MnP-type MoAs (Pnma)
functional: r²SCAN+rVV10
mean density of states in a window of roughly ±0.2 eV centred on E_F: 0.528 states/eV per atom

zircon-type scandium vanadate, -3% biaxial strain in the (110) plane
functional: hybrid DFT (HSE06)
ε_zz (z normal to the (110) plane): 3.655 %

SiSe2 (silicon diselenide) (P6322, hexagonal)
functional: hybrid DFT (HSE06)
theoretical density: 3.050 g/cm^3
average nearest-neighbor distance: 2.270 angstrom
lattice parameter a: 6.297 angstrom
lattice constant c: 11.80 angstrom
average distance from the Se site to its 2 nearest neighbors: 2.279 angstrom
measured: SiSe2 (Ibam): density = 3.65 g/cm³

BaAgAlGa2 (Imm2, orthorhombic)
functional: vdW-DF
mean density of states in a window of roughly ±0.2 eV centred on E_F: 0.402 states/eV per atom

HfTa2Fe3 (P4/mmm)
functional: hybrid DFT (HSE06)
mean density of states in a window of roughly ±0.2 eV centred on E_F: 0.413 states/eV per atom
near-E_F spin polarization: 46.33 %
maximum site-projected spin moment: 1.999 μB

As2OS2 (P4/nmm)
functional: HSE06+D3(BJ)
lowest q = 0 optical phonon frequency ν_opt (minus sign if imaginary): -327.4 1/cm

L12 TiPt3, -1% uniaxial strain along [001]
functional: TPSS
mean density of states in a window of roughly ±0.2 eV centred on E_F: 0.473 states/eV per atom
avg. Fermi velocity v_F: 2.413 10⁵ m/s
strain-induced change in total energy: 1.117 meV atom⁻¹
axial stress under uniaxial loading (tensile positive): -2.215 GPa

Sc3Sb2Bi (P63/mmc, hexagonal)
functional: DFT (PBEsol)
average volume per atom: 25.2 Å³/atom

HfTi2Pt (Ama2, orthorhombic)
functional: hybrid DFT (HSE06)
average volume per atom: 17.1 Å³/atom

Li2TiI6 (P-31m, trigonal)
functional: HSE06+D3
average volume per atom: 33.5 Å³/atom

PdSn3 (Cmce, orthorhombic)
functional: AM05
calculated bandgap energy: 0.00 eV

HfPd4Zn (F-43m, cubic)
functional: PET-OMat-S (machine-learned potential)
incompressibility: 149 GPa

Pb4CdS5 (Immm, orthorhombic)
functional: PET-OMat-S (machine-learned potential)
lowest q = 0 optical phonon frequency ν_opt (minus sign if imaginary): -55.75 1/cm

TlSe-type InGaSe2 (I4/mcm), +1.2% biaxial strain in the (001) plane
functional: optPBE-vdW
strain-induced change in total energy: 1.096 meV atom⁻¹
direction-averaged in-plane stress σ_ip (positive for tension): 0.600 GPa

Ti4Co (Ibam)
functional: MACE-MPA-0 (machine-learned potential)
remark: without LO-TO splitting
ω_max(Γ): 275 1/cm

Ti2ZrMoSe8 (C2/m, monoclinic)
functional: HISS
maximum site-projected spin moment: 1.999 μB

C12H10Cl2ZnN2O4 (P-1, triclinic)
functional: DSH
calculated bandgap energy: 5.60 eV

WPdNi2Ge2 (P4mm, tetragonal)
functional: DFT (PBEsol)
calculated bandgap energy: 0.00 eV

W5Co (Cmmm, orthorhombic), -0.75% uniaxial strain along [100]
functional: DFT (r2SCAN)
magnetic moment: 0.36 μ_B/atom

Pt4Ni3Sn (I4/mmm, tetragonal), spins alternating (100) planes
functional: hybrid DFT (HSE06)
magnetic moment: 0.00 μ_B/atom

CaGeCl4 (C2/m)
functional: r²SCAN+rVV10
theoretical density: 2.675 g/cm^3
average nearest-neighbor distance: 2.684 angstrom
lattice parameter a: 13.41 angstrom
lattice constant b: 3.975 angstrom
lattice constant c: 6.903 angstrom
interaxial angle β in the conventional cell: 120.9 deg

Ag2HgSiSe4 (Pmn21, orthorhombic)
functional: DFT (PBEsol)
average volume per atom: 25.1 Å³/atom

LaInSe2 (R3m)
functional: DFT (r2SCAN)
formation energy per atom: -1.53 eV/atom

Ti2SnHfS8 (P3m1, trigonal)
functional: r²SCAN+rVV10
formation energy per atom: -1.39 eV/atom